{"compound": "low-density amorphous InGaZnO4 (4.75 g/cm³)", "system": "O atom (of a hydroxyl; neighbours In at 2.23 Å (which has 5 O), In at 2.26 Å (5 O), Zn at 2.37 Å (4 O); H at 0.966 Å; 0.97 Å from the defect) at interstitial H (charge +1; as a hydroxyl; nearest metals In at 2.7 Å, In at 2.8 Å, Zn at 2.9 Å, In at 3.2 Å and In at 3.6 Å)", "method": "r2SCAN with half a core hole", "remark": "such values missed their lab check; a learned potential made the glass; includes a lasting rearrangement of the glass", "shift of the onset of the O K-edge absorption (relative to the same atom without the defect) [eV]": 2.56, "shift of the centroid of the O K-edge absorption (relative to the same atom without the defect) [eV]": 1.58}